amorphous InGaZnO$_4$ with a low mass density of 5.24 g cm⁻³, Zn atom (bonded to 5 O at 1.91 to 2.21 Å), pristine, quenched model 1 by LAK on r2SCAN geometries (remark: such values missed their lab check; a learned potential made the glass) -> ⁶⁷Zn quadrupolar coupling constant C_Q -28.2 MHz